Computed values

HSE06-D3(BJ)//r²SCAN+rVV10 run on methylated amorphous SiO2 (a model of SiOCH), with 2.8 Si-CH3 and 1.4 OH per nm², reaction O-H* + MoO2Cl2 → O-MoO2Cl* + HCl at a full inhibitor layer of trimethoxy(propyl)silane (bound by Si(nPr)(OMe)3 + H* → SiC5H13O2* + CH4O; 0.7 per nm²), 1.45 nm² cell (remark: not checked against measurements; one patch of a glass that a learned potential made; the slab may have a lower form) finished: TS energy relative to separated reactants = 0.48 eV, activation barrier relative to the adsorbed state = 1.03 eV, reaction energy with the products still adsorbed, referenced to the separated reactants = -0.23 eV, ΔE, separated reactants → separated products = 0.16 eV
r²SCAN+rVV10 on rescaled r²SCAN geometries run on RuSi (ruthenium monosilicide) [#221], interstitial O, under 1 bar each of H2O and H2, if no compound forms (remark: not checked against measurements) finished: log₁₀ solubility of O (O/host atomic ratio) at 100 °C = -54.6, log₁₀ solubility of O (O/host atomic ratio) at 400 °C = -30.8, log₁₀ solubility of O (O/host atomic ratio) at 800 °C = -19.6
PBEsol run on PtLa [#63] (remark: not checked against measurements) finished: electron-phonon coupling strength λ = 0.403, λ_tr (∥ a) = 0.389, λ_tr (∥ b) = 0.387, transport electron-phonon coupling constant λ_tr along c = 0.374, ω_log = 8.53 meV
transition-state theory on HSE06-D3(BJ)//r²SCAN+rVV10 run on clean α-MoO3(010) surface, ligand transfer O* + COCl2 → O-COCl* + Cl*, which hands Cl to a top Mo atom (originally bonded to 6 O), 1.29 nm² cell (remark: not checked against measurements; the slab may be too thin) finished: base-10 logarithm of the forward rate per unoccupied site in s⁻¹, from the gas at 1 Torr, 150 °C = -19.7, base-10 logarithm of the forward rate per unoccupied site in s⁻¹, from the gas at 1 Torr, 250 °C = -15.8, base-10 logarithm of the forward rate per unoccupied site in s⁻¹, from the gas at 1 Torr, 350 °C = -13.0, log10 k (k in s⁻¹) at 150 °C, starting from the adsorbed state = -11.6, log10 k (k in s⁻¹) at 250 °C, starting from the adsorbed state = -7.0, log10 k (k in s⁻¹) at 350 °C, starting from the adsorbed state = -4.0
r²SCAN+rVV10 run on SiH3Cl adsorbed on H-terminated Si(111), with one H on each top Si atom, coverage 0.87 per nm², intact finished: nearest nonbonded approach of adsorbate Cl to surface H = 3.12 Å, largest Δr(Si–Cl) upon adsorption = 0.003 Å, largest Δr(Si–H) upon adsorption = 0.002 Å
r²SCAN-D4/SMD//B3LYP-D4 run on Si–O scission in Si(OH)3-OH by H2PO4⁻(aq), 3 further explicit waters, etchant at 1 mol/L, associative path (remark: this method missed its lab check) finished: Gibbs free energy of association of the separated reactants into the reactant complex at 25 °C = 1.6 kJ mol⁻¹, ΔG‡(TS1) vs. separated reactants (Si–O formation + H transfer, 25 °C) = 50.2 kJ mol⁻¹, ΔG of the adduct intermediate with respect to the separate reactants at 25 °C = 42.0 kJ mol⁻¹, Gibbs free energy of TS2 (Si–O bond cleavage) relative to the separated reactants at 25 °C = 49.4 kJ mol⁻¹, ΔG_PC relative to isolated reactants (T = 25 °C) = -4.3 kJ mol⁻¹
B2GP-PLYP-D3(BJ)//ωB97X-D3(BJ) run on dissociative (e,2e) ionization of gas-phase CuCl(CO) to CO⁺ and neutral CuCl (remark: not checked against measurements) finished: thermochemical threshold at 0 K = 15.94 eV
rev-vdW-DF2 with HSE06 band edges run on ordered Hf0.5Zr0.5O2 [#2], H-for-O substitution, an ordered alloy, on the 2i site with 1 Hf + 2 Zr + 1 O neighbours at a mean 2.20 Å, with the pure elements as reservoirs (remark: not checked against measurements) finished: ΔH_f (E_F = E_VBM + E_g/2) = 3.85 eV, stable charge state q at midgap E_F = 1 e
ωB97M-V//ωB97X-D3(BJ) run on the gas-phase dissociation Sn(CH2SiMe3)Cl3⁺ → SnCl3⁺ + CH2SiMe3 (remark: not checked against measurements; the ion is at best metastable) finished: energy change on dissociation at 0 K = 2.14 eV
BEEF-vdW on rescaled rev-vdW-DF2 geometries run on Pt substituting for one Al atom at a depth of 2.4 Å in Al(111) (remark: the same calculation in rev-vdW-DF2 missed its lab check on pure metals) finished: substitution energy E_sub (Pt on the Al site, elemental solid reference states) = -1.75 eV
DD-PBE0 run on interstitial H2O (molecular or as 2 OH) in a-In-Ga-Zn-O with In:Ga:Zn = 1:3:2, mean over sites beside voids (remark: a learned potential made the glass; not checked against measurements, and a related check on crystals missed) finished: ΔE(molecule → 2 OH) = -0.50 eV
one-shot HSE06 on r²SCAN+rVV10 orbitals and geometries run on freestanding HfO2 membrane with (111) faces and 5 cation layers, derived from the polar oIII polymorph (Pca2_1), polar axis c, at -3% biaxial strain, bare, faces named by its polarization as cut (remark: not checked against measurements; the film left that phase as it relaxed, and what it became depends on the search) finished: slab excess energy over the equally strained bulk, divided by the combined area of both faces = 1.094 J/m2, formation energy from unstrained monoclinic (P21/c) bulk = 452.7 meV per cation
CCSD(T)//ωB97X-D3(BJ) run on process BeCl(g) + e⁻ → Be(g) + Cl⁺(g) + 2e⁻ (remark: not checked against measurements) finished: thermochemical threshold at 0 K = 16.74 eV
ωB97M(2) with measured sublimation enthalpies run on reaction MoO2I2(g) + 3/8 (CH3)2NNH2(g) → Mo(s) + 3/4 CO2(g) + 3/8 N2(g) + 1/2 H2O(g) + 2 HI(g) (remark: the same calculation in ωB97M-V missed its lab check) finished: reaction enthalpy ΔH at T = 298 K = 0.40 eV
transition-state theory on r²SCAN+rVV10 run on amorphous SiBCN network in which 8% of the atoms are hydrogen (simulation cell Si28B24N54C8H10), reaction Si-N + H2 → Si-H + H-N of one molecule with one Si-N bond, at one 1.86 Å bond picked for a low transition state, with the attacked Si bonded to 3 N and 1 C, and the leaving N to 3 Si at angles of 107° and 119° to the bond (remark: not checked against measurements; the glass is a bond-switching model; no tunnelling or back reaction) finished: decadic logarithm of the kinetic prefactor in s⁻¹ with the zero-point vibrational term at 25 °C = 12.5, decadic logarithm of the kinetic prefactor in s⁻¹ with the zero-point vibrational term at 400 °C = 12.0, decadic logarithm of the kinetic prefactor in s⁻¹ with the zero-point vibrational term at 900 °C = 11.7
ωB97X-D3(BJ) run on gaseous SiEt(OMe)3, name: ethyltrimethoxysilane finished: zero-point energy = 5.321 eV
RPBE ΔSCF on r²SCAN+rVV10 geometries run on uncovered (110) face of tungsten, C atom (bonded to 3 H and O) of intact adsorbed SiMe3(OMe), coverage 0.88 per nm² (remark: not checked against measurements) finished: core-level C 1s binding-energy shift (relative to C bonded to 3 H and O in gaseous SiMe3(OMe), after adding the adsorbate-free surface's work function) = -1.00 eV
B2GP-PLYP-D3(BJ)//ωB97X-D3(BJ) run on gas-phase dissociation Mg(OEt)2 → Mg(OEt) + OEt (remark: not checked against measurements; a structure keeps a stray imaginary mode) finished: bond strength (BDE, 0 K) = 4.01 eV
PBEsol on r²SCAN geometries run on vacant Mo site in amorphous MoN, mean over sites (remark: not checked against measurements; a learned potential made the glass; sites were chosen for an easy hop of the host's atom) finished: vacancy migration energy by exchange with an adjacent Mo atom = 1.31 eV
transition-state theory on r²SCAN+rVV10 run on a-SiO2 (1 OH per 6 Si, Si36O75H6 supercell), reaction Si-OH + H2O → Si-OH + H2O of one molecule with one Si-OH bond, at one 1.62 Å bond picked for a low product, with the attacked Si bonded to 4 O, and the leaving O to 1 H and 1 Si at an angle of 116° to the bond (remark: not checked against measurements; the glass is a bond-switching model; may be several orders of magnitude too high; leaves out any barrier to the bond's final parting; no tunnelling or back reaction) finished: log10 of the rate constant in s⁻¹ from the pre-reaction complex at 25 °C = -0.7, log10 of the reaction rate per bond in s⁻¹ at 25 °C, in equilibrium with the gas at 1 bar = -9.6
DD-r²SCAN run on anatase (titanium dioxide), N-for-O substitution adjacent to a N-for-O substitution, in its lowest form at each charge (remark: the pair may not be bound; not checked against measurements) finished: relaxation volume of the defect with charge -2, electron chemical potential at the VBM = 3.8 Å³, relaxation volume in charge state -2 with the Fermi level at the conduction band minimum = 4.3 Å³, ∂E^f/∂ε_biax, (001) plane, tensile ε > 0, q = -2, E_F = VBM = -179 meV/%, dE_f/dε (uniaxial stress ∥ [100], tensile ε > 0, q = -2, E_F = E_VBM) = -72 meV/%
PBEsol (partly with r²SCAN force constants) + T-matrix and Boltzmann transport run on zincblende gallium arsenide [#216], interstitial Na, charge +1, no free-carrier scattering, 1e20 defects/cm³ (remark: the same calculation in r2SCAN missed its lab check on dopants that give free carriers; the defect's scattering is probably a little low) finished: mean phonon-defect scattering rate at 0.5 THz (force-constant perturbation only) = 0.012 ns⁻¹, mean phonon-defect scattering rate at 1 THz (force-constant perturbation only) = 0.28 ns⁻¹, mean phonon-defect scattering rate at 1.5 THz (force-constant perturbation only) = 3.0 ns⁻¹, mean phonon-defect scattering rate at 2 THz (force-constant perturbation only) = 28 ns⁻¹, mean phonon-defect scattering rate at 3 THz (force-constant perturbation only) = 67 ns⁻¹, mean phonon-defect scattering rate at 4 THz (force-constant perturbation only) = 25 ns⁻¹
r²SCAN+rVV10 on r²SCAN geometries run on Ru (ruthenium) [#194], cleavage fracture along a (0001) sheet of H_i defects, 31.58 H per nm² or 2 per primitive cell of the plane, neutral cell, cut between atomic planes 2.13 Å apart finished: change in relaxed work of separation per H atom (bulk-to-surface segregation energy, negative if embrittling) = -0.97 eV, relaxed (W_sep − W_sep,pure)/W_sep,pure = -76.1 %
r²SCAN+rVV10//rev-vdW-DF2 run on reaction Al(dmap)(CH3)2* → Al(CH3)2* + dmap* on Al-terminated θ-CuAl2(001), dmap: 1-dimethylamino-2-propoxide (remark: this method puts whole depositions too far uphill) finished: energy of reaction with all species adsorbed separately = 0.09 eV
scalar-relativistic r²SCAN run on isolated neutral H–Pd atom pair, lowest electronic state found, relative to the separate atoms (remark: not checked against measurements) finished: V(r = 1.2 Å) = -1.267 eV, V(r = 1.3 Å) = -2.166 eV
r²SCAN+rVV10//rev-vdW-DF2 run on splitting of W(CO)6* into W(CO)5* and CO* on the tetragonal WSi2(112) surface with silicon as the outermost layer (remark: this method puts whole depositions too far uphill) finished: energy of reaction with all species adsorbed separately = -0.49 eV
transition-state theory on optB88-vdW//r²SCAN+rVV10 (no better than guessing on published processes) run on adsorbate-free W(110) against model SiOCH (methylated a-SiO2, 2.8 Si-bound CH3 and 1.4 OH per square nanometre), initial uptake of pentakis(dimethylamido)tantalum after the inhibitor acetylacetone (enol) (100 Pa; a layer with a one-molecule gap in each cell wherever it stays), precursor at 10 Pa (remark: r2SCAN+rVV10 missed its lab check on sticking probabilities; first steps on ideal surfaces, not a film's selectivity; one patch of a glass that a learned potential made; the limits are for a further step that takes 1 s or no time; the slab may have a lower form; this approach missed its lab check on selectivity; uptake on W(110) is rough) finished: lower bound on the uptake rate on W(110) relative to that on SiOCH at 350 °C, as log10 = -13.7, upper limit of log10(R_W(110)/R_SiOCH) for uptake at 350 °C = -12.2
r²SCAN + spin-orbit coupling + Boltzmann transport with a constant mean free path run on ZrB12 [Fm-3m], r2SCAN structure (remark: the same calculation in r2SCAN missed its lab check) finished: effective carrier density derived from the magnitude of the averaged Hall coefficient at 295 K = 2.72 ×10²² cm⁻³, ratio of Hall mobility to mean free path (in nm) at 295 K = 1.75 cm²/(V s)
r²SCAN + T-matrix and Boltzmann transport run on beta-silicon nitride, Sn-for-Si substitution, charge -2, Sn relaxed off the site, like an interstitial beside a vacancy, no free-carrier scattering, 1e20 defects/cm³ (remark: this method missed its lab check on dopants that give free carriers; the defect's scattering is probably a little low; this method makes the pure crystal's conductivity far too high) finished: mean defect scattering rate of 2 THz phonons = 4.1 ns⁻¹, mean defect scattering rate of 3 THz phonons = 230 ns⁻¹, mean defect scattering rate of 4 THz phonons = 78 ns⁻¹, mean defect scattering rate of 6 THz phonons = 140 ns⁻¹, mean defect scattering rate of 8 THz phonons = 190 ns⁻¹, mean defect scattering rate of 12 THz phonons = 160 ns⁻¹
B2GP-PLYP-D3(BJ)//ωB97X-D3(BJ) run on gas-phase dissociative electron attachment e⁻ + NiF(dmap) → NiF⁻ + dmap, dmap: 1-dimethylamino-2-propoxo (remark: not checked against measurements; a ground state's spin is unsure) finished: thermochemical threshold at 0 K = 3.43 eV
r²SCAN run on NiAl (nickel monoaluminide) [#221], freestanding 0.74-nm-thick (111)-oriented thin film, 9 atomic layers, both faces Al-terminated, with 7.1 Cl atoms/nm² adsorbed in an ordered layer on the top face (remark: this method missed its lab check on elements' work functions) finished: WF (avg. of top and bottom faces) = 5.24 eV
PBE0-D3(BJ)/SMD//B3LYP-D4 with no outer waters run on complexation of aqueous [Hf(OH)4(H2O)2] by C3H6O3 to form [Hf(C3H4O3)(OH)2(H2O)3] with loss of H2O, ligand, in any protonation state: L-lactate (remark: not checked against measurements, and ωB97M-V/SMD's mean absolute error on binding constants is 8.1 log units) finished: logarithm of the equilibrium constant (log_10 K) at 25 °C = 4.4